## TiO2 [Pbcn], gap: HSE06, wavelength: 405, thickness: 500
r²SCAN with independent particles and HSE06's gap results
variation of the optical absorption onset with polarisation: 0.14 eV
abs. coeff. (405 nm): 0.00 per μm
maximum theoretical power conversion efficiency (PCE) of a solar absorber layer 500 nm thick: 0.0 %
high-frequency dielectric constant ε_∞ in the independent-particle approximation: 5.89
Abbe's number: 17.8
expt.: TiO2 (rutile, P42/mnm): electronic permittivity = 7.37 (weighted mean over directions)

## tin oxide Sn₂₃O₄₄ [C2/m, monoclinic]
r²SCAN with independent particles and G0W0's gap results
variation of the optical absorption onset with polarisation: 0.61 eV
high-frequency dielectric constant ε_∞ in the independent-particle approximation: 3.86
maximum theoretical power conversion efficiency (PCE) of a solar absorber layer 500 nm thick: 1.1 %
abs. coeff. (589 nm): 0.00 per μm

## lutetium copper oxide LuCuO₃ [Pbcm, orthorhombic]
r²SCAN+U+rVV10 with independent particles and r²SCAN+U+rVV10's gap results
variation of the optical absorption onset with polarisation: 0.03 eV
high-frequency dielectric constant ε_∞ in the independent-particle approximation: 8.01

## bismuth ruthenium oxide Bi₃RuO₇ [P1̄, triclinic], gap: HSE06, wavelength: 193, thickness: 500
r²SCAN with independent particles and HSE06's gap results
variation of the optical absorption onset with polarisation: 0.22 eV
abs. coeff. (193 nm): 96.43 per μm
maximum theoretical power conversion efficiency (PCE) of a solar absorber layer 500 nm thick: 25.1 %
high-frequency dielectric constant ε_∞ in the independent-particle approximation: 8.37

## delafossite AgScO2 [R-3m], gap: G0W0, wavelength: 193, thickness: 500
r²SCAN with independent particles and G0W0's gap results
variation of the optical absorption onset with polarisation: 0.00 eV
abs. coeff. (193 nm): 62.82 per μm
maximum theoretical power conversion efficiency (PCE) of a solar absorber layer 500 nm thick: 0.0 %
high-frequency dielectric constant ε_∞ in the independent-particle approximation: 4.83
Abbe's number: 19.3

## Mg2Zn3O8H8Br4Cl2 [P-1]
r²SCAN+rVV10 with independent particles and HSE06's gap results
variation of the optical absorption onset with polarisation: 2.71 eV
high-frequency dielectric constant ε_∞ in the independent-particle approximation: 3.80
maximum theoretical power conversion efficiency (PCE) of a solar absorber layer 500 nm thick: 3.0 %

## δ-GaSe [P63mc]
r²SCAN with independent particles and HSE06's gap results
variation of the optical absorption onset with polarisation: 1.39 eV
high-frequency dielectric constant ε_∞ in the independent-particle approximation: 7.35
maximum theoretical power conversion efficiency (PCE) of a solar absorber layer 500 nm thick: 17.9 %
abs. coeff. (589 nm): 1.11 per μm
expt.: GaSe (phase not stated): electronic permittivity = 7 (single crystal, optical dielectric constant)

## yttrium zirconium nitride Y₂Zr₃N₆ [C2/m, monoclinic]
r²SCAN with independent particles and HSE06's gap results
variation of the optical absorption onset with polarisation: 0.29 eV
high-frequency dielectric constant ε_∞ in the independent-particle approximation: 8.10
maximum theoretical power conversion efficiency (PCE) of a solar absorber layer 30 nm thick: 7.0 %
abs. coeff. (589 nm): 0.61 per μm

## thorium molybdenum selenide ThMo₆Se₈ [R3̄, rhombohedral], gap: HSE06, wavelength: 1550, thickness: 500
r²SCAN+rVV10 with independent particles and HSE06's gap results
variation of the optical absorption onset with polarisation: 0.10 eV
abs. coeff. (1550 nm): 0.00 per μm
maximum theoretical power conversion efficiency (PCE) of a solar absorber layer 500 nm thick: 27.1 %
high-frequency dielectric constant ε_∞ in the independent-particle approximation: 15.66

## perovskite MnVO3 [Pnma]
r²SCAN+U with independent particles and r²SCAN+U's gap results
variation of the optical absorption onset with polarisation: 0.86 eV
high-frequency dielectric constant ε_∞ in the independent-particle approximation: 9.23
abs. coeff. (589 nm): 21.06 per μm
maximum theoretical power conversion efficiency (PCE) of a solar absorber layer 50 nm thick: 4.6 %

## Na₆BP₃O₈ [Imm2, orthorhombic]
r²SCAN with independent particles and HSE06's gap results
variation of the optical absorption onset with polarisation: 0.53 eV
high-frequency dielectric constant ε_∞ in the independent-particle approximation: 3.46
maximum theoretical power conversion efficiency (PCE) of a solar absorber layer 500 nm thick: 32.9 %
abs. coeff. (589 nm): 8.54 per μm

## YSiS₃ [R3̄, rhombohedral]
r²SCAN with independent particles and HSE06's gap results
variation of the optical absorption onset with polarisation: 0.01 eV
high-frequency dielectric constant ε_∞ in the independent-particle approximation: 5.31
maximum theoretical power conversion efficiency (PCE) of a solar absorber layer 500 nm thick: 15.0 %
abs. coeff. (589 nm): 0.00 per μm

## barium copper oxide Ba₂CuO₃ [C2/m, monoclinic]
r²SCAN+U with independent particles and r²SCAN+U's gap results
variation of the optical absorption onset with polarisation: 1.66 eV
high-frequency dielectric constant ε_∞ in the independent-particle approximation: 10.19
abs. coeff. (589 nm): 5.20 per μm

## K8Pr6Se3S12 [P2]
r²SCAN+rVV10 with independent particles and HSE06's gap results
variation of the optical absorption onset with polarisation: 0.76 eV
high-frequency dielectric constant ε_∞ in the independent-particle approximation: 4.95
maximum theoretical power conversion efficiency (PCE) of a solar absorber layer 500 nm thick: 19.0 %
abs. coeff. (589 nm): 2.39 per μm

## AuCs₂PO₄ [C2/m, monoclinic], gap: HSE06, wavelength: 589, thickness: 500
r²SCAN with independent particles and HSE06's gap results
variation of the optical absorption onset with polarisation: 2.26 eV
abs. coeff. (589 nm): 0.00 per μm
maximum theoretical power conversion efficiency (PCE) of a solar absorber layer 500 nm thick: 3.4 %
high-frequency dielectric constant ε_∞ in the independent-particle approximation: 3.14
Abbe's number: 13.7

## B₄P₄H₁₆F₄ [Cm, monoclinic], gap: HSE06, wavelength: 589, thickness: 500
r²SCAN+rVV10 with independent particles and HSE06's gap results
variation of the optical absorption onset with polarisation: 0.14 eV
abs. coeff. (589 nm): 0.00 per μm
maximum theoretical power conversion efficiency (PCE) of a solar absorber layer 500 nm thick: 0.0 %
high-frequency dielectric constant ε_∞ in the independent-particle approximation: 2.78
Abbe's number: 41.5